DFT results

Formula & Functional & Result \\
\hline
Cr2AlC(10-10) (P6_3/mmc)/AlSb(110) (F-43m) interface & r2SCAN+rVV10 & shortest nearest-neighbor distance across the interface 2.19 Å; interfacial dipole 0.00 eV \\
Fd-3m TiW(110) [bcc (110)] on I4/mmm La2O2Te(103) & r2SCAN+rVV10 & shortest nearest-neighbor distance across the interface 1.96 Å; interfacial dipole 2.17 eV \\
Pd4S(110) (P-42_1c)/Si3N4(10-10) (P6_3/m) interface & r2SCAN+rVV10 & shortest nearest-neighbor distance across the interface 2.15 Å; interfacial dipole -0.69 eV \\
Ti3B4(001) (Immm)/TiSi2(010) (Cmcm) interface & r2SCAN+rVV10 & shortest nearest-neighbor distance across the interface 2.36 Å \\